We ran DFT-PBE on TaMo (space group Cmmm) and found that its near-Fermi-level density of states (DOS, window half-width ≈ 0.2 eV) is 0.727 states/eV per atom and its average Fermi velocity is 6.447 10⁵ m/s.
We ran DFT-PBEsol on an isolated sheet of TiMoSe2Te2 and found that its mean NN distance is 2.593 Å, its distance between the outermost atomic planes is 3.724 Å, its lattice parameter along the a axis is 3.445 Å, its unit-cell parameter b is 5.954 Å and its average of the 8 shortest interatomic distances from the Ti site is 2.801 Å.
We ran MACE-MPA-0+D3(BJ) (machine-learned potential) on La5YO9 (space group P3m1) and found that its softest optical mode frequency at q = 0 (negative if unstable) is 50.22 cm⁻¹.
When Cu6AlGe (space group Pmm2) is calculated with optB88-vdW, the near-Fermi-level density of states (DOS, window half-width ≈ 0.2 eV) is 0.287 states/eV per atom.
When sodium metaniobate (NaNbO3) (space group R3c) is calculated with LAK (remark: doubtful: it includes the strain energy of another functional's geometry), the structural energy difference relative to the Pm-3m form is -56.24 meV per atom.
When ordered Na0.5Li0.5TaO3 (space group R3) (+3% [1-100] uniaxial strain) is calculated with DFT-PBEsol (remark: doubtful: the k-points may have missed a band edge, or a crossing of bands), the hole eff. mass (directional harmonic avg.) is 3.785 m_e.
When ZrHfGeN (space group R3m) (-3% [0001] uniaxial strain) is calculated with DFT (LDA), the near-Fermi-level density of states (DOS, window half-width ≈ 0.2 eV) is 0.485 states/eV per atom and the average Fermi velocity is 5.364 10⁵ m/s.
We ran r2SCAN+D3(BJ)+SOC on ordered CdSe0.4Te0.6 (space group I-4m2) and found that its theoretical energy band gap is 0.81 eV. Measurements on CdSe0.4Te0.6 (alloy) find a band gap of 1.32 eV (minimum of gap versus composition).
We ran r2SCAN+rVV10 on Pd5CuSn2 (space group Pmm2) and found that its near-Fermi-level density of states (DOS, window half-width ≈ 0.2 eV) is 0.378 states/eV per atom.
When ScAl3O6 (space group R3) (+1.2% [0001] uniaxial strain) is calculated with MACE-MPA-0 (machine-learned potential) (remark: without LO-TO splitting), the ω_max(Γ) is 696 cm⁻¹.
When CdHgBeTe3 (space group P3m1) (+1.5% uniaxial strain along [1-100], other dimensions held) is calculated with MACE-MPA-0 (machine-learned potential), the strain-induced change in total energy is 1.328 meV per atom and the applied uniaxial stress (σ > 0 for tension) is 0.873 GPa.
We ran optB86b-vdW on TaTiCN (space group P3m1) and found that its electronic density of states at the Fermi level N(EF) is 0.432 states/eV per atom.
When TiRhCoAl (space group Pmmm) is calculated with LDA (VWN), the near-Fermi-level density of states (DOS, window half-width ≈ 0.2 eV) is 0.840 states/eV per atom, the average Fermi velocity is 2.599 10⁵ m/s, the spin polarization near the Fermi level is 7.45 % and the highest spin moment of any atom is 0.216 μ_B.
When AgAlSb4O12 (space group P2/m) is calculated with DFT-PBEsol (remark: doubtful), the near-Fermi-level density of states (DOS, window half-width ≈ 0.4 eV) is 0.063 states/eV per atom.
When cesium titanium(IV) chloride (Cs2TiCl6) (space group Fm-3m) is calculated with DFT-r2SCAN (remark: doubtful: it includes the strain energy of another functional's geometry), the formation enthalpy is -2.16 eV per atom. Measurements on Cs2TiCl6 (Fm-3m) find a formation enthalpy of -1797 kJ/mol.
We ran LAK on Fe7Co (space group Im-3m) and found that its net magnetization is 2.65 μB/atom.
When BaCaFeNbO6 (space group F-43m) is calculated with CHGNet 0.3.0 (machine-learned potential) (remark: not the ground state; without LO-TO splitting), the ω_max(Γ) is 807 cm⁻¹.
When VSnO4 (space group Cmmm) is calculated with DFT-PBEsol, the cell volume per atom is 11.0 Å³/atom.
When Sc2Ge2Te5 (space group P-3m1) is calculated with rev-vdW-DF2, the cell volume per atom is 28.5 Å³/atom.
We ran DFT-PBE on Si5Ge3Sn2 (space group R3m) (+1.5% biaxial strain in the (0001) plane) and found that its out-of-plane strain ε⊥ for the (0001) orientation is -0.556 %.
When an isolated sheet of ordered PtSe0.25S1.75 (biaxially strained in plane by +2%) is calculated with DFT-PBE (remark: doubtful), the VBM depth below vacuum is 6.30 eV.
When ordered Si0.5Ge0.5 (space group P2_1/m) ((001) biaxial strain, ε = +2%) is calculated with DFT-PBEsol, the softest optical mode frequency at q = 0 (negative if unstable) is 80.75 cm⁻¹.
We ran DFT-r2SCAN on ZrNbN2 (space group Pmm2) and found that its near-Fermi-level density of states (DOS, window half-width ≈ 0.2 eV) is 0.511 states/eV per atom and its average Fermi velocity is 3.421 10⁵ m/s.
We ran GW (G0W0@PBE) on SnWO5 (space group Pm) (+2.4% uniaxial strain along [100]) and found that its theoretical direct band gap is 2.768 eV.